DFT results

formula & space group & case & method & result \\
\hline
Co2FeAl & Fm-3m & Ga substituting for Fe, 1 in 8 & DFT (PBEsol) & lattice parameter a 5.630 Å; average nearest-neighbor distance at the 8-coordinate dopant site 2.462 Å; lattice volume change on a per-atom basis 0.249 % \\
ZrTi$_{2}$N$_{3}$ & P$\bar{3}$m1 & neutral interstitial H atom (H$_{i}$), supercell size: 24 atoms & DFT (PBE) & max. displacement of host atoms 0.104 Å \\